First-principles data

Task: estimate the PBEsol result for the (11-20) surface of B2NP [R3m] (4.3 Å film).
Answer: average nearest-neighbour interatomic distance 1.609 Å, separation of the film's two opposite outermost atomic planes 3.600 Å and minimum interatomic distance 1.444 Å

Task: estimate the AM05 result for hexagonal Co6MoTi [P-6m2, No. 187].
Answer: N(E) within ~0.4 eV of E_F 1.168 states/eV per atom

Q: What does PBE give for the (001) surface of monoclinic VCr2Te4 [C2/m, No. 12] (film 6.1 angstroms in thickness)?
A: The surface energy is 0.7 J m-2.

Q: What does PBE+rVV10L give for PtAl7 [Fmmm]?
A: The N(E) within ~0.4 eV of E_F is 0.326 states/eV per atom.

As measured, SiO2 (amorphous) has an ionisation energy of 9.4 eV.
Q: What does PBEsol give for the (110) surface of orthorhombic tridymite (SiO2) [C222_1, No. 20] (film 4.3 angstroms in thickness)?
A: The VBM depth below vacuum is 8.4 eV.

Q: What does PBEsol+D3 give for trigonal Zn3SeTe2 [P3m1, No. 156] (remark: without LO-TO splitting)?
A: The highest-frequency Γ mode without LO–TO splitting is 237 cm⁻¹.

Experimentally, bulk SnS2 (CdI2 type, P-3m1) has a smallest direct gap of 2.88 eV (single crystal, forbidden direct transitions, optical absorption).
Task: estimate the LDA result for a sheet of 2H-SnS2 (3-layer).
Answer: theoretical smallest direct gap 1.610 eV

Q: What does PBEsol give for cubic PbSnSr2O6 [Fm-3m, No. 225]?
A: The ΔE_f is -2.0 eV atom⁻¹.

Q: What does PBE give for monoclinic CoMo2S4 [C2/m, No. 12]?
A: The minimum interatomic distance is 2.307 Å.

Task: estimate the PBE+D3(BJ) result for a sheet of monoclinic MoSnS4 [Cm, No. 8] (number of layers: 1).
Answer: ΔE_f -0.3 eV atom⁻¹

Q: What does PET-MAD-S 1.6 (machine-learned potential) give for the (110) surface of orthorhombic GaPO4 [C222_1, No. 20] (film 9.9 angstroms in thickness)?
A: The surface energy is 1.0 J m-2.

Q: What does HSE06@PBE give for a sheet of monoclinic Bi2Sb2SeS3Te2 [Pm, No. 6] (number of layers: 1)?
A: The theoretical electronic band gap is 1.5 eV.

Task: estimate the PBE result for the (10-10) surface of wurtzite CuCl (film 6.4 angstroms in thickness) (remark: doubtful: it includes the strain energy of another functional's geometry).
Answer: surface energy 0.0 J m-2

Task: estimate the PBE+D3(BJ) result for a sheet of rhombohedral ZnSiCS [R3m, No. 160] (2-layer).
Answer: cleavage energy 0.5 J m-2

Task: estimate the LDA result for rhombohedral AlIn3O6 [R3, No. 146].
Answer: cell parameter a 5.279 Å, c-axis lattice parameter 13.89 Å, mass density 6.948 g/cm3, average nearest-neighbour interatomic distance 1.976 Å and mean bond length at the In site for 6-fold coordination 2.167 Å

Task: estimate the PBE result for Ga2PAs [C2].
Answer: cell parameter a 5.623 Å, b 5.616 Å, c-axis lattice parameter 5.630 Å, mass density 4.583 g/cm3, average nearest-neighbour interatomic distance 2.420 Å and mean bond length at the As site for 4-fold coordination 2.465 Å

Task: estimate the HSEsol result for a sheet of HfTeS.
Answer: theoretical electronic band gap 0.8 eV

Task: estimate the PBEsol result for a neutral Ru vacancy in hcp Ru [P63/mmc] (36-atom cell).
Answer: N(E) within ~0.4 eV of E_F 0.849 states/eV per atom

Q: What does HSE06@PBE give for the (110) surface of chalcopyrite InLiTe2 [I-42d, No. 122] (film 11.5 angstroms in thickness)?
A: The VBM depth below vacuum is 6.1 eV.

Q: What does PBEsol give for the (10-10) surface of trigonal Al3Pt2 [P-3m1, No. 164] (film 3.6 angstroms in thickness)?
A: The N(E) within ~0.2 eV of E_F is 0.600 states/eV per atom.

Task: estimate the PBEsol result for the (100) surface of monoclinic V2Nb3TaC6 [C2/m, No. 12] (film 9.2 angstroms in thickness).
Answer: WF 4.2 eV

Q: What does PW91 give for Cl replacing C in rhombohedral TaHfC2 [R-3m, No. 166] (dopant: Cl, 25%)?
A: The N(E) within ~0.4 eV of E_F is 0.451 states/eV per atom.

Experiment gives Fe2Si (P-3m1) a = 4.05, c = 5.09 Å (hexagonal). Experiment gives Fe2Si (phase not stated) a density of 7 g/cm³.
Task: estimate the PBE result for trigonal Fe2Si [P-3m1, No. 164].
Answer: cell parameter a 3.942 Å, c-axis lattice parameter 4.852 Å, mass density 7.111 g/cm3, average nearest-neighbour interatomic distance 2.392 Å and minimum interatomic distance 2.375 Å

Task: estimate the HSE06@PBE result for monoclinic Al2GaInSb4 [Cm, No. 8].
Answer: theoretical smallest direct gap 1.070 eV

Task: estimate the r2SCAN+D3(BJ) result for a sheet of In3GaSe3S [Pm] (2 layers).
Answer: cleavage energy 0.3 J m-2

Task: estimate the SCAN result for the (010) surface of orthorhombic CsI3 [Pnma, No. 62] (film 13.6 angstroms in thickness).
Answer: VBM depth below vacuum 5.9 eV

Q: What does PBEsol give for Al2InGa3As2N4 [P1]?
A: The isotropic aggregate V_S is 3.490 km s⁻¹ and the Debye temperature from elastic constants is 472.3 K.

Q: What does PBEsol give for Bi substituting for Cd (next to 4 Se) in Cd5Se4Te [Cm] (1 in 15)?
A: The substitution energy E_sub is 1.9 eV.

Task: estimate the PBE+D3 result for a neutral N monovacancy (next to 1 Ge and 2 Si) in rhombohedral Ge3Si3N8 [R3, No. 146] (28 atoms per supercell).
Answer: net spin magnetization integrated over the cell 1 μB and largest local spin magnetic moment μ_spin 0.364 μB

Q: What does WC give for a neutral Ga vacancy in GaSb [I-4m2] (under +3% of biaxial strain in the (001) plane, 32-atom cell, Ga-rich) (remark: doubtful: it includes the strain energy of another functional's geometry)?
A: The ΔE_f is 2.0 eV.

Q: What does PBEsol give for a neutral Sc vacancy in ScGaN2 [P3m1] (36-atom cell, from the pure elements)?
A: The ΔE_f is 10.1 eV.

Task: estimate the PBEsol result for the (100) surface of orthorhombic WTaO4 [Cmmm, No. 65] (film 10.5 angstroms in thickness).
Answer: WF 4.3 eV